DFT results

Q: What does r2SCANh give for Li4Ta7PoO22 (space group P1)?
A: The heat of formation is -2.7 eV/atom.

Task: estimate the DFT-r2SCAN result for Cu$_3$WAsSe$_3$ (space group R3m).
Answer: heat of formation -0.3 eV/atom